Simulation summary

Q: What does DFT-r2SCAN give for BaZn₁₁(312) surface (I4₁/amd, No. 141)?
A: The specific surface energy is 1.04 J/m².

Q: What does DFT-r2SCAN give for the (10-10) surface of HfZr3N4 (P-3m1)?
A: The specific surface energy is 2.14 J/m².

Task: estimate the the study of adsorption in HSE06 (starting from r2SCAN's structures) result for Y₃GaO₆(100) surface (Cmc2₁, No. 36).
Answer: F adsorption energy (HSE06) -0.10 eV

Task: estimate the DFT-r2SCAN result for a neutral Pt-site vacancy in Sc₂PtGe (Amm2, No. 38) (Pt-rich).
Answer: formation energy 2.73 eV

Task: estimate the DFT-r2SCAN result for Ta₂MoC₃ (Immm, No. 71).
Answer: magnetic moment per atom 0.00 μ_B/atom

Q: What does r2SCAN+D4 give for stibioclaudetite (SbAsO₃)?
A: The bulk modulus K is 22 GPa.

Task: estimate the DFT-r2SCAN result for Ba₃Sc₂O₇ (I4/mmm, No. 139) (remark: with most of the surface rearranged).
Answer: crystal elongation from the Wulff construction 1, flatness of the equilibrium crystal habit 1.12, weighted surface energy of the Wulff shape 0.59 J/m², E_form (5 nm NP) -2.942 eV per atom, sphericity (Wulff construction) 0.87 and {001} Wulff area fraction 36.2 %

Q: What does DFT-r2SCAN give for P₄O₇S (P1̄, No. 2)?
A: The V/N is 16.7 Å^3/atom.